dried amorphous SiO2, with strained, exposed Si and 1.4 free OH per nm², C atom (in C2H6In; bonded to 3 H and In; one of 2 alike) of reacted InMe3 (split into C2H6In (on O) and CH3 (on Si)), coverage 0.69 per nm² / r²SCAN+rVV10 (remark: one small patch, and a learned potential made the glass; the surface is metastable, as it has a lower form; other products may be lower) / bonded C–H distance: 1.09 Å / bonded C–In distance: 2.13 Å / height along the surface normal, measured from the adsorbate-free slab's topmost heavy atom: 0.6 Å
clean TiN(100) surface, C atom (bonded to H, C and N, and to Ti of the surface; one of 2 alike) of intact adsorbed pyridine, adsorbate coverage of 0.86 per nm² / r²SCAN+rVV10 / bonded C–H distance: 1.09 Å / bond distance R(C–C): 1.36 Å / bonded C–N distance: 1.41 Å / adsorbate–surface C–Ti bond length: 2.68 Å / height along the surface normal, measured from the adsorbate-free slab's topmost heavy atom: 2.3 Å
hydroxylated monoclinic HfO2(-111), with 2.3 terminal OH and 2.3 bridging OH per nm², C atom (bonded to 3 H and O; one of 3 alike) of intact adsorbed Si(nPr)(OMe)3, coverage 0.76 per nm² / r²SCAN+rVV10 / bonded C–H distance: 1.09 Å / bonded C–O distance: 1.43 Å / height along the surface normal, measured from the adsorbate-free slab's topmost heavy atom: 1.5 Å
Ru(0001), with a quarter layer of O in hcp hollows (2×2), C atom (bonded to H and 2 C, and to Ru of the surface; C-C 1.42 to 1.51 Å, C-surface Ru 2.17 Å) of intact adsorbed thiophene, coverage 0.99 per nm² / r²SCAN+rVV10 (remark: partly dissociated, with a bond stretched by over 18%; a bond of the surface opens) / bonded C–H distance: 1.09 Å / height along the surface normal, measured from the adsorbate-free slab's topmost heavy atom: 1.0 Å
(110) surface of molybdenum with a 2×1 superstructure of oxygen in threefold hollows at half-monolayer coverage, C atom (bonded to 2 H, C and S) of intact adsorbed HexSH, adsorbate coverage of 0.89 per nm² / r²SCAN+rVV10 (remark: at best metastable, as a reacted form is lower) / bonded C–H distance: 1.09 Å / bond distance R(C–C): 1.52 Å / bonded C–S distance: 1.84 Å / height along the surface normal, measured from the adsorbate-free slab's topmost heavy atom: 2.4 Å
Si(111), with one CH3 on each top Si atom, surface C atom (bonded to 3 H and Si; level with the surface's top heavy atom; one of 9 alike) / r²SCAN+rVV10 / bonded C–H distance: 1.09 Å / bonded C–Si distance: 1.91 Å
hydroxylated α-Al$_2$O$_3$(0001) slab carrying 15.3 bridging OH groups per square nanometer of surface, C atom (in C3H7Cl2Si; bonded to 2 H and 2 C) of the adsorbed product of the step O-H* + Si(nPr)Cl3 → O-Si(nPr)Cl2* + HCl, adsorbate coverage of 0.73 per nm² / r²SCAN+rVV10 (remark: the product may have lower forms) / bonded C–H distance: 1.09 Å / length of the shortest carbon–carbon bond: 1.52 Å / d$_{max}$(C–C): 1.53 Å / height along the surface normal, measured from the adsorbate-free slab's topmost heavy atom: 2.9 Å
β-Si3N4(0001) with 6.0 F and 6.0 NH per nm², C atom (in C4H12HfO4; bonded to 3 H and O; C-O 1.39 Å; one of 3 alike) of reacted Hf(OMe)4 (turned into C4H12FHfO4 (with F from the slab, on Si)), adsorbate coverage of 0.67 per nm² / r²SCAN+rVV10 (remark: other products may be lower) / bonded C–H distance: 1.10 Å / height along the surface normal, measured from the adsorbate-free slab's topmost heavy atom: 2.9 Å
bare Rh(111), C atom (in C6H18HfN3; bonded to 3 H and N; C-N 1.45 Å) of the adsorbed product of the step Hf(NMe2)4 → Hf(NMe2)3* + NMe2*, coverage 1.01 per nm² / r²SCAN+rVV10 (remark: the product may have lower forms) / bonded C–H distance: 1.10 Å / height along the surface normal, measured from the adsorbate-free slab's topmost heavy atom: 3.9 Å